Ti2NbAl5 (#139), (100)-oriented surface, 9.8-Å-thick slab by BEEF-vdW => DOS near EF (about ±0.2 eV) 0.663 states/eV per atom
ScCoC2 (#129), (100)-oriented surface, 11.6-Å-thick slab by HISS (remark: doubtful: it includes the strain energy of another functional's geometry) => E_surf 2.36 J/m²
CrPdAs (Pnma), (001) surface, 15.1 Å film by v2-sregTM => DOS near EF (about ±0.2 eV) 0.396 states/eV per atom, spin polarization near the Fermi level 47.53 %, largest on-site spin moment 3.354 μ_B
La2AsSe (R-3m), neutral As vacancy, 28-atom cell by PBEsol => DOS near EF (about ±0.4 eV) 0.503 states/eV per atom
MgPbSnS3 (#156), neutral vacancy on the Pb sublattice, 24-atom simulation cell, with respect to the elemental phases by PBEsol => defect formation enthalpy ΔHf 0.95 eV
HgGaAlS3Se (#1), Sb-on-Hg substitution, 1 out of 5 by HSE06 (remark: doubtful) => calculated widest band gap in the vicinity of the Fermi level 1.044 eV
Co3Ni (#221), (111)-oriented surface, 8.0-Å-thick slab by HSE06 (remark: doubtful: it includes the strain energy of another functional's geometry) => E_surf 1.60 J/m²
CoTi2Ge2 (#127), (100)-oriented surface, 12.1-Å-thick slab by vdW-DF-cx (remark: doubtful: it includes the strain energy of another functional's geometry) => E_surf 2.05 J/m²